gas-phase reaction Mo(CO)5 + SiH(OSiH3)3 → MoH(Si(OSiH3)3)(CO)5, second reactant: a molecular model of a hydride; surface modeled: silica by r²SCAN-D4//ωB97X-D3(BJ) (remark: not checked against measurements; the saddle lies below the product; a lower saddle may exist; part of the path wasn't followed, so the barrier may be higher) => singlet TS enthalpy at 298 K with respect to the isolated reactants -77.9 kJ/mol
a-Al₂O₃/1L-WSe₂ heterostructure, Al atom (bonded to 6 O at 1.81 to 2.08 Å; 2.0 Å from the defect's centre; 3.4 Å into the amorphous Al2O3 from the interface) at an O dangling bond (backed by one Al) (charge -1; 1.7 Å into the amorphous Al2O3 from the interface) in a stack by HSE06 on HSE06+D3(BJ) geometries (remark: one small model of the interface; includes a wider rearrangement of the stack; a bond of the stack has broken; the defect has rebonded away from its first site) => ground-state intrinsic atomic orbital (IAO) charge on the aluminum atom 1.29 e
gaseous SbHMe, name: hydrido(methyl)antimony by binary-encounter-Bethe (BEB) theory on Hartree-Fock orbitals with an ωB97M-V threshold (remark: this method missed its lab check) => σ_max (total electron-impact ionization) 8.47 Å²
vacant In site near the boundary between Al₂O₃ and In₀.₅Ga₀.₅As(110), d = 7.0 Å from interface 2 into In₀.₅Ga₀.₅As, bottom (110) face of In₀.₅Ga₀.₅As facing Al₂O₃, 4-fold As coordination by TASK (remark: one site in one model; the same calculation in HSE06 missed its lab check) => ε(-2/-3) − E_VBM, In₀.₅Ga₀.₅As 0.51 eV
a-GaZnO (Ga:Zn = 1:2), Ga atom (bonded to 4 O; to 5 O without the defect; 3.92 Å from the defect) at an O vacancy (charge +2; the missing O was bonded to 1 Ga and 2 Zn; nearest metals Zn at 1.9 Å, Ga at 2.2 Å, Zn at 2.6 Å, Ga at 3.2 Å and Ga at 3.9 Å) by r2SCAN meta-GGA (remark: not checked against measurements; a learned potential made the glass; includes a lasting rearrangement of the glass; without the cell's charged background, about 0.2 eV higher per unit of positive charge; with the core hole its sign may differ) => initial-state Ga 1s core-level shift (CLS) from the mean Ga binding energy in the defect-free film -0.08 eV, Ga 1s binding energy shift in the initial-state approximation, relative to the same atom without the defect -0.36 eV
single cobalt adatom on the (100) surface of copper with quarter-monolayer chlorine coverage by transition-state theory on PBEsol (remark: not checked against measurements; the added element's arrangement is assumed; the prefactor is assumed, and may be tenfold off) => adatom hop rate per path along the easy diffusion direction at 25 °C 4.9e+06 s⁻¹, adatom hop rate per path along the easy diffusion direction at 100 °C 1e+08 s⁻¹, adatom hop rate per path along the easy diffusion direction at 250 °C 3.6e+09 s⁻¹, adatom hop rate per path along the easy diffusion direction at 400 °C 2.8e+10 s⁻¹
a-InZnO (In:Zn = 1:2), Zn atom (bonded to 4 O; 3.24 Å from the defect) at an O vacancy (charge +2; the missing O was bonded to 2 In and 2 Zn; nearest metals Zn at 2.2 Å, In at 2.5 Å, In at 2.6 Å, Zn at 2.7 Å and Zn at 3.1 Å) by HSE06 on r²SCAN geometries (remark: such values missed their lab check; a learned potential made the glass) => ⁶⁷Zn NMR quadrupolar coupling parameter C_Q -11.8 MHz
Mg3CdTe4 [P-43m], Ni on Mg's site, an ordered alloy by HSE06 hybrid DFT (remark: spin-orbit coupling matters here, and is left out; less sure for a partly filled d or f shell; the host's gap may be too narrow; this method missed its lab check) => acceptor ionization energy (0/-) 1.68 eV, (0/-) defect level below the bottom of the conduction band 1.07 eV
hydroxylated α-Al₂O₃ substrate, (0001) face, bridging OH site density 15.3 nm⁻², reaction O-AlMe(OiPr)* + O3 → O-AlMe(OCMe2-OOOH)* (oxidant's insertion; following O-H* + AlMe2(OiPr) → O-AlMe(OiPr)* + CH4; the grafted Al is bonded to one O and one OH of the surface), 1.37 nm² slab cell by RPBE//r²SCAN+rVV10 (remark: not checked against measurements) => E(product) − E(separated reactants) -1.35 eV, reaction energy at the most stable site found, from separated reactants to product -1.56 eV
C_1 on Rh(110) by transition-state theory on PBEsol (remark: the same calculation in r2SCAN+rVV10 missed its lab check on barriers) => surface-diffusion hop rate per path, second-lowest-barrier direction, 25 °C 0.00023 s⁻¹, surface-diffusion hop rate per path, second-lowest-barrier direction, 100 °C 0.50 s⁻¹, surface-diffusion hop rate per path, second-lowest-barrier direction, 250 °C 3200 s⁻¹, surface-diffusion hop rate per path, second-lowest-barrier direction, 400 °C 410000 s⁻¹
cubic Y₂O₃ [Ia3̄], pair made of Al on the Y site and Si on the Y site (Al_Y–Si_Y), charge +1, on the Y site with 6 O at 2.28 Å and the Y site with 6 O at 2.25 to 2.33 Å, atom: Al with 5 O at 1.84 to 2.07 Å, part of the defect by r²SCAN ΔSCF (remark: such values missed their lab check, which had only other elements) => Al 2p binding energy minus that of aluminum substituting for yttrium in charge state 0 0.16 eV, Al 2p BE shift due to initial-state effects, relative to the Al-on-Y defect at q = 0 0.22 eV, core-hole screening contribution to the Al 2p binding-energy shift with respect to substitutional Al_Y with charge 0 -0.06 eV
one Hf atom on a substrate-free GaSe single layer with an isolated Se vacancy in the uppermost Se plane by HSE06+rVV10 on r²SCAN+rVV10 geometries (remark: the same calculation in r2SCAN+rVV10 missed its lab check; a lower state that displaces an atom of the sheet isn't counted) => E_bind at the most favourable binding site, free-atom reference, positive when bound 5.02 eV, energy relative to an adatom on the pristine sheet at its deepest site -4.06 eV
fluorinated m-HfO₂(001) with 7.6 bridging F/nm², C atom (bonded to 2 O and C) of intact adsorbed acetic acid, coverage = 0.95/nm2 by HSE06 ΔSCF on r²SCAN+rVV10 geometries (remark: not checked against measurements; one of several forms of this termination; the surface is metastable, as it has a lower form; less sure, as electrons probably drifted into a level that the hole pulls down) => C 1s core-level shift (CLS) from the line of C with bonds to 2 O and to C in gas-phase AcOH 0.13 eV
free-standing α-PbO₂-type (Pbcn) SnO₂(110) slab with 4 cation layers, planes indexed using lattice constants 4.7, 5.7, 5.2 Å, after adsorption of 2 HF on each face of the 39 Å² cell by r²SCAN+rVV10 (remark: not checked against measurements) => ECoN in cation layer 1 from the surface (mean of both sides) 5.9, ECoN in cation layer 2 from the surface (mean of both sides) 6.0
Si(100)-(2×1), with one F on each dimer atom, one impact of a neutral 25 eV Xe atom, incident along the normal, aimed at a point 0.1 Å from the highest Si atom, on a line that passes 0.59 Å from F 1.5 Å above the top and 0.10 Å from Si at the top, slab at 0 K, depths below the host's highest atom, negative above it by r²SCAN molecular dynamics (remark: one trajectory, not a mean) => E_kin of the projectile at 1.3 fs 25.01 eV, E_kin of the projectile at 11.6 fs 24.92 eV, E_kin of the projectile at 22.4 fs 24.03 eV, E_kin of the projectile at 33.6 fs 19.62 eV, E_kin of the projectile at 36.1 fs 18.24 eV, E_kin of the projectile at 46.2 fs 13.99 eV
fluorinated bixbyite In₂O₃(111) at a bridging F coverage of 3.4 nm⁻², surface In atom (bonded to 5 O, and to 2 O of the adsorbate; 1.5 Å below the adsorbate-free surface's top heavy atom) beside reacted hexafluoroacetylacetone (enol) (split into C5HF6O2 (on In) and H (on O)), coverage = 0.56/nm2 by r²SCAN on r²SCAN+rVV10 geometries (remark: other products may be lower) => Bader atomic charge q(In) in the electronic ground state 1.99 e, final-state Bader charge of In, including the core-hole charge 2.41 e
anatase TiO₂ co-doped with 1 La substituting for Ti and 1 interstitial Li per 16 formula units, lowest in energy of the arrangements tried, relaxed to σij = 0, P1 space group, ideal anatase frame with a ≤ b, one domain, fixed-strain response at 0 K by DFT-LDA (remark: the same calculation in r2SCAN+rVV10 missed its lab check; the cell is polar, so this may be a frozen ferroelectric's response) => orientationally averaged static dielectric constant 38.5, static dielectric constant along a 42.3, static permittivity εb 47.9, static permittivity εc 25.3
a-InGaO (In:Ga = 2:1), O atom (bonded to 3 In and 1 Ga at 2.06 to 2.34 Å), sample 5, generated by quenching, no defect introduced by HSE06 on r²SCAN geometries (remark: such values missed their lab check; a learned potential made the glass) => ¹⁷O quadrupole coupling constant (C_Q) 1.72 MHz
Ta [Im3̄m], K at a substitutional site (K_Ta) by optB86b-vdW on r²SCAN geometries (remark: not checked against measurements; may not be converged with the cell's size) => K defect formation energy (reference: elemental bulk K) 5.98 eV
a free-standing (100) film of 6 cation layers cut from non-polar orthorhombic (Pbcn) ZrO2, indexed on a 5.0 × 5.6 × 5.2 Å cell, with 1 H2O taken up on each face per 29 Å² cell by r²SCAN+rVV10 (remark: this method missed its lab check; the Pbcn crystal isn't quite a minimum; the bare film is only metastable) => E_ads per H₂O on the clean slab (negative if exothermic) -2.370 eV
gas-phase protonolysis TS for TaI₅ + H₂O₂ → Ta(OOH)I₄ + HI, on the singlet surface by ωB97X-D3(BJ) => imaginary-mode wavenumber (magnitude) 865 cm-1, sum of Hirshfeld charges on the atoms of the first reactant -0.08 e
monoclinic (P21/c) HfO2 with Al on 12.5% of the cation sites and Mo on 6.25% of the cation sites, stress-free, one quasi-random Hf26Al4Mo2O64 cell by r2SCAN meta-GGA (remark: not checked against measurements) => calculated band-gap energy (counting any defect levels) 2.19 eV
ordered Hf₀.₅Zr₀.₅O₂ [Pc], pair made of La on the Hf site and Mg on the Hf site (La_Hf–Mg_Hf), polar orthorhombic phase, Hf and Zr in alternate (001) planes, charge 0, spin 1/2, about C1 symmetry, nucleus: La with 8 O at 2.20 to 2.98 Å, part of the defect, 4.46 Å from the atom with the most spin by r²SCAN on HSE06 geometries (remark: a lower, rearranged state exists) => net spin within the atom's Voronoi cell 0.001 electrons
pristine Si₀.₅Ge₀.₅(100) with buckled dimers in a p(2×2) arrangement, C atom (bonded to F and 2 C; one of 2 alike) of intact adsorbed hexafluorobutadiene, coverage = 0.82/nm2 by HSE06 ΔSCF on r²SCAN+rVV10 geometries (remark: its lab check passed, but had no case like this; one random arrangement of the alloy; less sure, as electrons probably drifted into a level that the hole pulls down) => C 1s BE (vs. E_vac of the adsorbate-free surface, one-point calibration to experiment) 291.97 eV